Task: estimate the DFT (PBE) result for MgRuP2 in R3m.
Answer: electronic density of states near the Fermi level (within about 0.2 eV) 0.822 states/eV per atom and average Fermi velocity 3.496 10⁵ m/s

Task: estimate the PW91 result for rock salt niobium(IV) carbide.
Answer: electronic density of states near the Fermi level (within about 0.2 eV) 0.375 states/eV per atom and average Fermi velocity 7.964 10⁵ m/s

Task: estimate the DFT (PBEsol) result for WMoN3F3 in Cm.
Answer: electronic density of states near the Fermi level (within about 0.2 eV) 0.379 states/eV per atom

Task: estimate the DFT (PBE) result for Ag2CuNi in P4/mmm (under 16 GPa).
Answer: electronic density of states near the Fermi level (within about 0.2 eV) 0.491 states/eV per atom

Q: What does PBE+D4 give for NaAuH2O2 in Pm?
A: The electronic density of states near the Fermi level (within about 0.2 eV) is 0.110 states/eV per atom.

Task: estimate the DFT (PBEsol) result for Sn in Pm-3m.
Answer: electronic density of states near the Fermi level (within about 0.2 eV) 0.567 states/eV per atom

Task: estimate the LAK result for Nb2C (niobium subcarbide) in P-3m1 (under 6 GPa).
Answer: electronic density of states near the Fermi level (within about 0.2 eV) 0.281 states/eV per atom and average Fermi velocity 3.729 10⁵ m/s

Q: What does r2SCAN+SOC give for WN in P63mc (at 8 GPa)?
A: The electronic density of states near the Fermi level (within about 0.2 eV) is 0.639 states/eV per atom and the average Fermi velocity is 3.934 10⁵ m/s.